We ran TASK on InSiTe3 (No. 162) (biaxial ε_∥ = +2.4%, (0001) plane) and found that its calculated band gap is 1.10 eV.
When La4CuZn (P4/mmm) is calculated with rev-vdW-DF2, the calculated band gap is 0.00 eV.
We ran DFT (PBEsol) on W3VC2Si2 (P3m1) and found that its density is 11.54 g/cm³, its mean distance to the nearest neighbour is 2.214 Å, its lattice constant a is 3.063 Å, its lattice constant c is 12.10 Å and its mean distance from the V site to its 3 nearest neighbours is 2.044 Å.
We ran DD-r2SCANH on phosphonium bromide (No. 129) (+3% [100]/[001] shear strain) and found that its calculated smallest direct gap is 6.662 eV.
When orthorhombic indium vanadate is calculated with DFT (PBEsol), the shear modulus (Hill average) is 42.05 GPa, the Young's modulus (Hill average) is 107.8 GPa, the Poisson's ratio (Hill average) is 0.281, the longitudinal speed of sound in a polycrystal is 5.416 km/s and the transverse speed of sound in a polycrystal is 2.987 km/s.
We ran DFT (r2SCAN) on CrPt2Ni2 (No. 12) (with the lattice vectors of WPt2Ni2) and found that its net magnetic moment is 0.93 μB/atom.
When AgCuHgSiSe4 (I-4) is calculated with PET-OMat-S (machine-learned potential), the volume is 24.9 Å³/atom.
When ZrTi (No. 187) ((1,1) superlattice) is calculated with EAM (force field), the volume is 20.4 Å³/atom.
We ran HSE03 on Zr3PdAu5Al3 (No. 44) and found that its density of states within about 0.4 eV of the Fermi level is 0.254 states/eV per atom.
We ran AM05 on Ca2MgN2 (No. 12) (biaxial ε_∥ = +1%, (001) plane) and found that its volume is 17.3 Å³/atom.
When Ni6BiSb (No. 65) is calculated with hybrid DFT (HSE06) (remark: doubtful: it relaxed to a cell whose proportions differ from the given one's by over 8%), the formation energy is -0.02 eV/atom.
When BaBS3 (P1) is calculated with DFT (r2SCAN), the shear modulus (Hill average) is 12.10 GPa, the Young's modulus (Hill average) is 31.62 GPa, the Poisson's ratio (Hill average) is 0.306, the longitudinal speed of sound in a polycrystal is 3.711 km/s and the transverse speed of sound in a polycrystal is 1.960 km/s.